Calculated properties

Formula & Space group & Case & Functional & Remark & Result & measured \\
\hline
LaO6RbSn2 & P4/mmm & - & r2SCAN+D3(BJ) & doubtful: it includes the strain energy of another functional's geometry & heat of formation -2.42 eV atom⁻¹ & - \\
GeS3SeSn & P1 & under biaxial strain of +3% in the (001) plane & DFT-LDA & - & volume 25.0 Å³/atom & - \\
O6Si2Ti & C222 & - & r²SCAN & - & hole eff. mass (directional harmonic avg.) 2.096 m_e & - \\
Na2Se3 & Cmc21 & - & r²SCAN & doubtful: it includes the strain energy of another functional's geometry & heat of formation -0.77 eV atom⁻¹ & - \\
PtS4Sn & C2/m & - & PBE+D3(BJ) & doubtful & hole eff. mass (directional harmonic avg.) 0.594 m_e & - \\
AlN & F-43m & - & optB88-vdW & - & ν (Hill average) 0.231; Vickers hardness predicted by an empirical model 19.06 GPa; longitudinal sound velocity vl (polycrystalline) 10.59 km/s; transverse sound velocity vt of the polycrystalline aggregate 6.266 km/s; Debye temperature ΘD from the average sound velocity 941.1 K & AlN (P63mc): Poisson's ratio = 0.25 (ceramic, hot-pressed), longitudinal speed of sound = 10.72 km/s (typical polycrystalline ceramic, density 3.23 g/cm3), Debye temperature = 970 K (300 K); AlN (hexagonal, P63mc): Vickers hardness = 1200 kgf/mm²; AlN (wurtzite, P63mc): transverse speed of sound = 6333 m/s \\
TiVO4 & P-421m & - & GGA-PBEsol & - & volume 10.0 Å³/atom & - \\
AsGa3PSb & P3m1 & - & PET-OMAD-S (machine-learned potential) & - & heat of formation -0.23 eV atom⁻¹ & - \\
Au4OS & P-43m & - & GGA-PBEsol & - & volume 20.1 Å³/atom & - \\
Fe3Mn & P4/mmm & - & GGA-PBE & doubtful & mean Fermi velocity ⟨vF⟩ 2.461 10⁵ m/s & - \\
CrIP & P-6m2 & in the MoPI lattice & optB88-vdW & - & DOS near EF (about ±0.2 eV) 0.734 states/eV per atom; spin polarisation in the vicinity of the Fermi level 94.28 %; maximum atom-resolved spin moment 3.995 μB & - \\
GeMgO6Sn2 & R3 & - & HSE & - & calculated VBM–CBM gap 2.96 eV & - \\